DFT results

Compound & System & Theory & Result \\
\hline
GeCl(OCH$_{3}$)$_{3}$ + CH$_{3}$OH → Ge(OCH$_{3}$)$_{4}$ + HCl protolysis transition state in the gas phase & singlet reaction channel & ωB97X-D3(BJ) & r_H–Cl (forming bond) 1.71 Å; Mayer bond order of the forming H-Cl bond 0.37 \\
WOCl$_{3}$I + HI → WOCl$_{2}$I$_{2}$ + HCl protolysis transition state in the gas phase & singlet reaction channel & ωB97X-D3(BJ) & r_H–Cl (forming bond) 1.86 Å; Mayer bond order of the forming H-Cl bond 0.20 \\
intermediate along the protonolysis pathway RuCl2(CO)3(g) + N2H4(g) → Ru(NH2NH)Cl(CO)3(g) + HCl(g) & singlet state, with the old H-N and the new Ru-N as its only reacting bonds & ωB97X-D3(BJ) & H-Cl internuclear distance for the bond formed in going from reactants to products 2.04 Å; H–Cl Mayer BO (bond made in the reaction) 0.23 \\
WCl$_{4}$I + HI → WCl$_{3}$I$_{2}$ + HCl protolysis transition state in the gas phase & doublet reaction channel & ωB97X-D3(BJ) & r_H–Cl (forming bond) 1.66 Å; Mayer bond order of the forming H-Cl bond 0.34 \\
encounter complex in the gas-phase protolytic reaction of Ti(CH$_{3}$)Cl$_{3}$ with HCOOH yielding Ti(HCOO)(CH$_{3}$)Cl$_{2}$ and HCl & singlet state & ωB97X-D3(BJ) & H-Cl internuclear distance for the bond formed in going from reactants to products 2.06 Å; H–Cl Mayer BO (bond made in the reaction) 0.16 \\
encounter complex in the gas-phase protolytic reaction of PtClF(CO)$_{2}$ with HF yielding PtF$_{2}$(CO)$_{2}$ and HCl & singlet state & ωB97X-D3(BJ) & H-Cl internuclear distance for the bond formed in going from reactants to products 4.34 Å; H–Cl Mayer BO (bond made in the reaction) 0.00 \\
the reactant complex of the gas-phase protolysis WO2Cl2 + HN(CH3)2 → WO2(N(CH3)2)Cl + HCl & singlet & ωB97X-D3(BJ) & H-Cl internuclear distance for the bond formed in going from reactants to products 2.65 Å; H–Cl Mayer BO (bond made in the reaction) 0.00 \\
reactant-complex minimum on the gas-phase potential energy surface for the protolysis Ti(CH$_{3}$)Cl$_{3}$ + HN(CH$_{3}$)$_{2}$ → Ti(N(CH$_{3}$)$_{2}$)(CH$_{3}$)Cl$_{2}$ + HCl & singlet state & ωB97X-D3(BJ) & H-Cl internuclear distance for the bond formed in going from reactants to products 2.44 Å; H–Cl Mayer BO (bond made in the reaction) 0.03 \\
reactant-complex minimum on the gas-phase potential energy surface for the protolysis ZrCl$_{4}$ + HN(CH$_{3}$)$_{2}$ → Zr(N(CH$_{3}$)$_{2}$)Cl$_{3}$ + HCl & singlet state & ωB97X-D3(BJ) & H-Cl internuclear distance for the bond formed in going from reactants to products 3.06 Å; H–Cl Mayer BO (bond made in the reaction) 0.00 \\
the reactant complex of the gas-phase protolysis VCl4 + (CH3)2NNH2 → V(CH3N(CH3)NH)Cl3 + HCl & doublet & ωB97X-D3(BJ) & H-Cl internuclear distance for the bond formed in going from reactants to products 2.54 Å; H–Cl Mayer BO (bond made in the reaction) 0.04 \\
the reactant complex of the gas-phase protolysis Al(CH3)2Cl + CH3CH2OH → Al(CH3CH2O)(CH3)2 + HCl & singlet & ωB97X-D3(BJ) & H-Cl internuclear distance for the bond formed in going from reactants to products 3.58 Å; H–Cl Mayer BO (bond made in the reaction) 0.00 \\
encounter complex in the gas-phase protolytic reaction of Mo(CH$_{3}$O)Cl$_{3}$ with CH$_{3}$OH yielding Mo(CH$_{3}$O)$_{2}$Cl$_{2}$ and HCl & spin multiplicity 3 & ωB97X-D3(BJ) & H-Cl internuclear distance for the bond formed in going from reactants to products 2.70 Å; H–Cl Mayer BO (bond made in the reaction) 0.00 \\
the transition state of the gas-phase protolysis AlCl3 + PH3 → Al(PH2)Cl2 + HCl & singlet path & ωB97X-D3(BJ) & r_H–Cl (forming bond) 1.45 Å; Mayer bond order of the forming H-Cl bond 0.61 \\
the transition state of the gas-phase protolysis HfCl3I + HI → HfCl2I2 + HCl & singlet path & ωB97X-D3(BJ) & r_H–Cl (forming bond) 1.61 Å; Mayer bond order of the forming H-Cl bond 0.38 \\
WCl$_{5}$F + HF → WCl$_{4}$F$_{2}$ + HCl protolysis transition state in the gas phase & singlet reaction channel & ωB97X-D3(BJ) & r_H–Cl (forming bond) 1.47 Å; Mayer bond order of the forming H-Cl bond 0.59 \\